{"compound": "Si-doped layered hexagonal Al0.75Sc0.25N with charge-compensating cation vacancies (Si on 6.25%, vacancies on 2.08% of cation sites), layers held flat", "system": "on a wurtzite-phase (0001) template at -2% epitaxial strain, single quasirandom Al32Sc12Si3N48 supercell", "method": "LDA", "remark": "not checked against measurements", "a-axis length [angstrom]": 3.130, "lattice parameter c [angstrom]": 4.534}